Task: estimate the binary-encounter-Bethe (BEB) theory on Hartree-Fock orbitals with an ωB97M-V threshold result for gaseous ZnFBr (name: bromofluorozinc) (remark: not checked against measurements).
Answer: 12 eV total electron ionisation (EI) cross-section 0.193 Å², 15 eV total electron ionisation (EI) cross-section 1.08 Å², 20 eV total electron ionisation (EI) cross-section 2.70 Å², 30 eV total electron ionisation (EI) cross-section 4.88 Å², 50 eV total electron ionisation (EI) cross-section 6.76 Å² and 70 eV total electron ionisation (EI) cross-section 7.25 Å²